{"compound": "CsAgHfTe3", "space_group": "P21/m", "system": "Cs vacancy", "method": "DD-RSH-CAM", "(0/-) CTL above the VBM [eV]": 0.03, "(0/-) CTL below the CBM [eV]": 0.93}
{"compound": "Cu4SiP8", "space_group": "I41/a", "system": "(100) surface, ending in P over Cu, from the bulk band edges", "method": "HSE06 hybrid DFT", "electron affinity [eV]": 3.4}
{"compound": "MgCdTe2", "space_group": "Pmn21", "system": "Al on Mg's site", "method": "HSE06 hybrid DFT", "(+/0) CTL above the VBM [eV]": 2.32, "(+/0) CTL below the CBM [eV]": 0.03, "(0/-) CTL above the VBM [eV]": 2.34, "(0/-) CTL below the CBM [eV]": 0.01}
{"compound": "columbite-type MgNb2O6", "system": "O-site vacancy (VO), crystallographic site 8d, x/a = 0.08, y/b = 0.12, z/c = 0.59", "method": "DD-RSH-CAM", "remark": "further charges may be stable", "(2+/+) CTL above the VBM [eV]": 4.22, "(2+/+) CTL below the CBM [eV]": 2.31, "(+/0) CTL above the VBM [eV]": 4.86, "(+/0) CTL below the CBM [eV]": 1.68, "(0/-) CTL above the VBM [eV]": 4.89, "(0/-) CTL below the CBM [eV]": 1.64}